Computed values

tetragonal Y6CuAuAl4 [No. 139], using the Sc6CuAuAl4 cell parameters by r2SCAN -> average DOS within approximately ±0.4 eV of the Fermi level 0.518 states/eV per atom, Hill-averaged shear modulus GH 51.36 GPa, aggregate Young's modulus Y (VRH) 137.4 GPa, elastic constant C11 244.2 GPa, elastic constant C12 53.66 GPa, elastic constant C13 129.1 GPa
orthorhombic TaPtSi [No. 62] by PBEsol -> average DOS within approximately ±0.4 eV of the Fermi level 0.519 states/eV per atom
monoclinic HfZrB [No. 10], (001) in-plane biaxial strain of +1.6% by r2SCAN -> average DOS within approximately ±0.4 eV of the Fermi level 0.561 states/eV per atom, elastic strain energy 8.241 meV/atom, half-trace of the in-plane stress tensor (compression negative) 4.890 GPa
thortveitite-type copper pyroarsenate by PBEsol -> average DOS within approximately ±0.4 eV of the Fermi level 0.239 states/eV per atom, spin polarisation of the electronic states near the Fermi level 1.37 %, maximum local spin moment 0.555 Bohr magnetons